Al₂CuLi in Fm3̄m, No. 225, on the lattice of LiPdAl2 / WC (remark: without LO-TO splitting) / top optical phonon: 412 cm⁻¹